First-principles data

Task: estimate the r²SCAN+rVV10 result for (001)-oriented polar orthorhombic Hf0.5Zr0.5O2 (space group Pca2_1) between short-circuited (110)-oriented molybdenum electrodes (8 cation planes thick, ordered alloy, bcc Mo strained to fit the film, abrupt single-domain model, polarization counted from cubic fluorite, with Zr in place of all the outermost cations at its top interface, polarized away from the top interface, at the interface that the polarization points toward) (remark: not checked against measurements; the film reconstructed here).
Answer: areal density of contacts from the film's O to the electrode's Mo 11.4 per nm², shortest length of contacts from the film's O to the electrode's Mo 2.10 Å, mean length of contacts from the film's O to the electrode's Mo 2.17 Å, areal density of contacts from the film's Hf to the electrode's Mo 13.9 per nm², shortest length of contacts from the film's Hf to the electrode's Mo 2.79 Å and mean length of contacts from the film's Hf to the electrode's Mo 3.28 Å

Q: What does r²SCAN+rVV10 give for (001)-oriented polar orthorhombic ZrO2 (space group Pca2_1) between short-circuited (110)-oriented molybdenum electrodes (8 cation planes thick, bcc Mo strained to fit the film, abrupt single-domain model, polarization counted from cubic fluorite, with 1/2 H added for each outermost cation at its top interface, polarized away from the top interface, at the interface that the polarization points toward) (remark: not checked against measurements; the film reconstructed here)?
A: The areal density of contacts from the film's O to the electrode's Mo is 11.3 per nm², the shortest length of contacts from the film's O to the electrode's Mo is 2.09 Å, the mean length of contacts from the film's O to the electrode's Mo is 2.16 Å, the areal density of contacts from the film's Zr to the electrode's Mo is 27.5 per nm², the shortest length of contacts from the film's Zr to the electrode's Mo is 2.79 Å and the mean length of contacts from the film's Zr to the electrode's Mo is 3.24 Å.